Computed values

4H-SiC (P63mc), S on C's site next to S on C's site, 4H polytype, charge 0, on the C site with 4 Si at 1.89 Å and the C site with 4 Si at 1.88 to 1.90 Å, atom: S with 4 Si at 2.12 to 2.43 Å, part of the defect; PBEsol ΔSCF on r²SCAN geometries (remark: such values missed their lab check, which had only other elements); core-level S 2p binding-energy shift (relative to S on C's site at charge +2) -1.40 eV
α-cristobalite SiO2(101) with 4.9 single silanols per nm², band of the Zr-O stretch of OH bonded to Zr (mixed with the motion of the slab's own bonds; one mode per cell) at the reacting site after the step Zr-O-H* + HfCl4 → Zr-O-HfCl3* + HCl (earlier: ZrCl4 binds at O-H and loses Cl as HCl, then H2O replaces the grafted group's Cl with OH, releasing HCl (three times)), 1.6 nm² cell; r²SCAN+rVV10 (remark: not checked against measurements; the product may have lower forms; less sure, as it couples to atoms that were held); infrared intensity (per cell, field normal to the surface) 0.4 km/mol